First-principles data

Mn3Fe6Si2Ge (Immm) by PET-OMat-S (machine-learned potential) → polycrystalline shear modulus in the Voigt-Reuss-Hill approximation 118.1 GPa, isotropic Young's modulus in the Voigt–Reuss–Hill (VRH) scheme 307.7 GPa, maximum phonon frequency at Γ (simulation cell) 358.6 cm⁻¹, E_mix (ref. MnFe2Si and MnFe2Ge, both Fm-3m) 4.221 meV atom⁻¹, Hill-averaged Poisson ratio 0.302, polycrystalline longitudinal sound velocity 7.284 km s⁻¹
W2Ru2Cu3Ni (Fmmm) by PET-OMat-S (machine-learned potential) → polycrystalline shear modulus in the Voigt-Reuss-Hill approximation 72.53 GPa, isotropic Young's modulus in the Voigt–Reuss–Hill (VRH) scheme 196.6 GPa, Hill-averaged Poisson ratio 0.356, polycrystalline longitudinal sound velocity 5.035 km s⁻¹, polycrystalline shear wave velocity 2.383 km s⁻¹, elastic Debye temperature θD 336.8 K
Sr4MgZnSbAs3 (Cm) by MACE-MPA-0+D3(BJ) (machine-learned potential) → polycrystalline shear modulus in the Voigt-Reuss-Hill approximation 22.51 GPa, isotropic Young's modulus in the Voigt–Reuss–Hill (VRH) scheme 57.53 GPa, maximum phonon frequency at Γ (simulation cell) 269.0 cm⁻¹, E_mix (ref. Sr4MgZnSb4 and Sr4MgZnAs4, both Cm) 12.14 meV atom⁻¹, Hill-averaged Poisson ratio 0.278, polycrystalline longitudinal sound velocity 3.977 km s⁻¹
CsRbTc2F12 (cesium rubidium technetium fluoride) (R-3m) by PET-MAD-S 1.6 (machine-learned potential) → polycrystalline shear modulus in the Voigt-Reuss-Hill approximation 7.37 GPa, isotropic Young's modulus in the Voigt–Reuss–Hill (VRH) scheme 19.60 GPa, elastic stiffness c11 37.89 GPa, elastic stiffness c12 15.16 GPa, elastic stiffness c13 6.12 GPa, elastic stiffness c33 41.75 GPa
In2Ga3As3Sb2 (Imm2) by PET-OMat-S+D3(BJ) (machine-learned potential) → polycrystalline shear modulus in the Voigt-Reuss-Hill approximation 27.14 GPa, isotropic Young's modulus in the Voigt–Reuss–Hill (VRH) scheme 69.68 GPa, Hill-averaged Poisson ratio 0.284, Vickers hardness (empirical model) 4.097 GPa, polycrystalline longitudinal sound velocity 4.048 km s⁻¹, polycrystalline shear wave velocity 2.224 km s⁻¹
Pt4Cu5 (I4/mmm) by EAM (force field) → polycrystalline shear modulus in the Voigt-Reuss-Hill approximation 47.12 GPa, isotropic Young's modulus in the Voigt–Reuss–Hill (VRH) scheme 130.1 GPa, elastic stiffness c11 270.2 GPa, elastic stiffness c12 109.9 GPa, elastic stiffness c13 162.8 GPa, elastic stiffness c33 218.9 GPa
LaPtGe3 (I4mm) by SevenNet-l3i5 (machine-learned potential) → polycrystalline shear modulus in the Voigt-Reuss-Hill approximation 18.96 GPa, isotropic Young's modulus in the Voigt–Reuss–Hill (VRH) scheme 53.32 GPa, elastic stiffness c11 126.6 GPa, elastic stiffness c12 83.98 GPa, elastic stiffness c13 78.08 GPa, elastic stiffness c33 120.6 GPa
In4Se3S (Pm) by MACE-MPA-0+D3(BJ) (machine-learned potential) → polycrystalline shear modulus in the Voigt-Reuss-Hill approximation 17.04 GPa, isotropic Young's modulus in the Voigt–Reuss–Hill (VRH) scheme 42.89 GPa, Hill-averaged Poisson ratio 0.258